DFT results

θ-TaN [No. 187], nitrogen-site chlorine, substituted fraction x = 1/18 by TM → electronic density of states near the Fermi level (within about 0.4 eV) 0.161 states/eV per atom
Sr2Ni2As2N(010) surface [No. 12], film thickness 5.9 Å by r2SCAN → electronic density of states near the Fermi level (within about 0.2 eV) 0.645 states/eV per atom